Simulation summary

When rhombohedral CsPbF3 is calculated with DFT-PBE, the ΔEf is -2.51 eV per atom.
We ran derived from G0W0 from HSE06 on BaBiF6 in P1 and found that its band gap increase from HSE06 to G0W0 is 1.94 eV.
When CsFeO2 in Fd-3m is calculated with r2SCAN linear response, Monte Carlo, the Néel point calculated by the linear-response method is 1154 K.
We ran r2SCAN+rVV10 on Pb2GeTe3 in #156 and found that its density is 7.66 g/cc, its energy relative to competing phases is 36 meV atom⁻¹ and its atomization energy per atom is 3.28 eV per atom.
When Gd2B3C2 in #65 is calculated with DFT-r2SCAN, the G-modulus is 66 GPa and the Young's modulus of elasticity is 172 GPa.
We ran DFT-HSE06 on P2Se2S in #8 and found that its calculated minimum direct energy gap is 2.02 eV.
When BaZnSn intermetallic in #194 is calculated with DFT-r2SCAN, the G-modulus is 29 GPa and the Young's modulus of elasticity is 70 GPa.
We ran DFT-r2SCAN on CsFeO(SO4) in #4 and found that its mean atomic volume is 19.0 Å³ per atom.
We ran DFT-r2SCAN on TiPdP in P-62m and found that its G-modulus is 79 GPa and its Young's modulus of elasticity is 207 GPa.
We ran DFT-r2SCAN on In3TaS4 (indium tantalum sulfide) in #217 and found that its ΔEf is -0.67 eV per atom.
When hexagonal Na3P in #194 is calculated with DFT-HSE06, the calculated minimum direct energy gap is 1.16 eV.
When FeScF6 (iron scandium fluoride) in #148 (gap: HSE06, wavelength: 589, thickness: 500) is calculated with r2SCAN+U with independent particles and HSE06's gap, at long wavelengths, the static refractive index in the independent-particle approximation is 1.50 and the IPA birefringence Δn(0) in the static limit is 0.004.
We ran DFT-HSE06 on KEuO2 (potassium europium oxide) in #166 and found that its mean atomic volume is 16.9 Å³ per atom.
When Cs2Mn4SnAs2 (cesium manganese tin arsenide) in #139 is calculated with r2SCAN+rVV10, the calculated minimum direct energy gap is 0.49 eV.
When layered perovskite Rb2NiF4 is calculated with DFT-r2SCAN, the density is 4.44 g/cc, the energy relative to competing phases is -13 meV atom⁻¹ and the atomization energy per atom is 4.09 eV per atom.
When K2CdSiS4 in #5 is calculated with HSEsol, the ΔEf is -1.07 eV per atom.